## amorphous InGaZnO4 (cooled at 3 K/ps), Zn atom (bonded to 4 O; 3.35 Å from the defect) at an O vacancy holding one H (charge -1; as H on metal; the missing O was bonded to 3 Ga; nearest metals Ga at 1.9 Å, Ga at 2.4 Å, Ga at 2.5 Å, Ga at 2.7 Å and Zn at 3.4 Å)
LAK on r2SCAN geometries results
remark: such values missed their lab check; a learned potential made the glass; it may ionize in a larger cell; metals trap two of the electrons, and in HSE06 such forms are almost never as stable as charge +1
QCC C_Q for Zn-67: 15.8 MHz